First-principles data

Within r²SCAN on r²SCAN+rVV10 geometries, reacted MgCp2 (split into C5H5Mg (on Cu) and C5H5 (on Cu)) on bare Cu(111) slab (θ = 1.14 nm⁻²) (remark: other products may be lower) is found to have a work function (WF) of the surface with the adsorbed species of 4.33 eV.
Reacted HCl (split into Cl (on Ta) and H (on Ta)) on bare Ta(110) slab (θ = 0.81 nm⁻²) was studied in r²SCAN on r²SCAN+rVV10 geometries (remark: other products may be lower), where its work function (WF) of the surface with the adsorbed species equals 4.74 eV.
Within r²SCAN on r²SCAN+rVV10 geometries, reacted B2H6 (rearranged) on clean C54-TiSi2(001) slab (θ = 0.64 nm⁻²) (remark: the thin slab distorts; the surface is metastable, as it has a lower form; other products may be lower) is found to have a work function (WF) of the surface with the adsorbed species of 4.08 eV.
Within r²SCAN on r²SCAN+rVV10 geometries, reacted Mo(CO)6 (split into C5MoO5 (on Ni and Si) and CO (on Ni)) on bare NiSi(010), in the setting Pnma, whose b is the shortest axis (coverage 0.89 per nm²) (remark: the thin slab distorts; the surface is metastable, as it has a lower form; other products may be lower) is found to have a work function (WF) of the surface with the adsorbed species of 4.96 eV.
Reacted SiHMe3 (split into C3H9Si (on Ir) and H (on Ir)) on bare Ir(111) slab (θ = 0.98 nm⁻²) was studied in r²SCAN on r²SCAN+rVV10 geometries (remark: other products may be lower), where its work function (WF) of the surface with the adsorbed species equals 5.04 eV.
Intact adsorbed AlMe2Cl on clean NiAl(110) slab (θ = 1.08 nm⁻²) was studied in r²SCAN on r²SCAN+rVV10 geometries, where its work function (WF) of the surface with the adsorbed species equals 4.96 eV.
Intact adsorbed CH2 on H-covered Ru(0001) (θ = 1 ML, fcc sites) (θ = 0.99 nm⁻²) was studied in r²SCAN on r²SCAN+rVV10 geometries (remark: a bond of the surface opens), where its work function (WF) of the surface with the adsorbed species equals 4.62 eV.
Within r²SCAN on r²SCAN+rVV10 geometries, intact adsorbed CO on Mo(110)-(2×1)-O (θ = 1/2, 3-fold hollow sites) (θ = 0.89 nm⁻²) is found to have a work function (WF) of the surface with the adsorbed species of 5.35 eV.
Within r²SCAN on r²SCAN+rVV10 geometries, adsorbed atomic H on bare W(110) slab (θ = 0.88 nm⁻²) is found to have a work function (WF) of the surface with the adsorbed species of 4.88 eV.
Within r²SCAN on r²SCAN+rVV10 geometries, reacted WF6 (split into F4W (on Al and Ru) and 2 × F (on Al and Ru)) on bare RuAl(110) (coverage 1.00 per nm²) (remark: other products may be lower) is found to have a work function (WF) of the surface with the adsorbed species of 5.21 eV.
Within r²SCAN on r²SCAN+rVV10 geometries, intact adsorbed BuSH on bare TiN(100) (coverage 0.86 per nm²) is found to have a work function (WF) of the surface with the adsorbed species of 2.25 eV.
Within r²SCAN on r²SCAN+rVV10 geometries, intact adsorbed SO2 on bare CoSi2(111), ending in a Si-Co-Si trilayer (coverage 0.91 per nm²) is found to have a work function (WF) of the surface with the adsorbed species of 5.29 eV.
Within r²SCAN on r²SCAN+rVV10 geometries, reacted ClF3 (split into Cl (on Ta) and 3 × F (on Ta)) on clean c-TaN(100) with a distorted structure (θ = 0.65 nm⁻²) (remark: the thin slab distorts; the surface is metastable, as it has a lower form; other products may be lower) is found to have a work function (WF) of the surface with the adsorbed species of 4.50 eV.
Within r²SCAN on r²SCAN+rVV10 geometries, the adsorbed product of the step AlCl3 → AlCl2* + Cl* on bare Rh(111) (coverage 1.01 per nm²) (remark: the product may have lower forms) is found to have a work function (WF) of the surface with the adsorbed species of 5.58 eV.
Within r²SCAN on r²SCAN+rVV10 geometries, the adsorbed product of the step MoO2Cl* → MoO2* + Cl* (earlier: MoO2Cl2 dissociates at its bond to Cl) on bare Co(0001) slab (θ = 1.19 nm⁻²) (remark: the product may have lower forms) is found to have a work function (WF) of the surface with the adsorbed species of 5.44 eV.